Simulation summary

| Crystal | Symmetry | System | Theory | Remark | Result |
|---|---|---|---|---|---|
| L12 Pd₃V | - | uniaxial strain ε = +3% along [001] | r²SCAN+SOC | doubtful: the cells may be in different spin or electronic states, so their differences needn't come from the stated change | mean density of states in a window of roughly ±0.2 eV centred on EF 1.060 states/eV per atom; largest local spin magnetic moment μ_spin 1.684 μ_B |
| Mg4CoPd2Ag | R-3m | - | WC | not the ground state | mean density of states in a window of roughly ±0.2 eV centred on EF 0.504 states/eV per atom; spin polarization near EF -16.81 %; largest local spin magnetic moment μ_spin 0.834 μ_B |
| ordered NiGe₀.₂₅Si₀.₇₅ | P4mm, #99 | - | r2SCAN meta-GGA | - | mean density of states in a window of roughly ±0.2 eV centred on EF 0.282 states/eV per atom |
| PdLaGeN | P4/nmm, #129 | - | r2SCAN meta-GGA | - | mean density of states in a window of roughly ±0.2 eV centred on EF 0.395 states/eV per atom |